Crystal	System	Theory	Remark	Transition level above valence band of amorphous Si3N4 (+2/+1) [eV]	Transition level above valence band of amorphous Si3N4 (+2/0) [eV]
V_O near the interface of SiO2 and Si3N4, with SiO2 on top	0.2 Å from interface 1 on the amorphous Si3N4 side	TASK	one site in one model; one charge is only metastable; the glass itself may hold the carrier; the defect moves or rebonds away from this site; the same calculation in HSE06 missed its lab check	-0.16	-0.64